First-principles data

According to DFT-HSE06, wurtzite GaN with Zn on 4.17% of the cation sites and Ti on 4.17% of the cation sites (stress-free, one quasi-random Ga44Zn2Ti2N48 cell) (remark: not checked against measurements) has a kt² of 1.6 %. At the r²SCAN+rVV10 level, strontium- and hafnium-codoped wurtzite GaN, with 4.17% and 4.17% of cation sites occupied, respectively (zero external stress, random alloy modelled by one Ga₄₄Sr₂Hf₂N₄₈ SQS) (remark: not checked against measurements) shows a kt² of 2.6 %. At the DFT-r2SCAN level, wurtzite Al₀.₇₅Sc₀.₂₅N with Zn on 2.08% of the cation sites and O on 2.08% of the anion sites (zero external stress, random alloy modelled by one Al₃₅Sc₁₂ZnN₄₇O SQS) (remark: the same calculation in r2SCAN+rVV10 missed its lab check) shows a kt² of 15.0 %. According to DFT (LDA), wurtzite GaN with Gd on 8.33% of the cation sites ((0001) film at +1% biaxial strain, one quasi-random Ga44Gd4N48 cell) (remark: not checked against measurements) has a kt² of 4.4 %.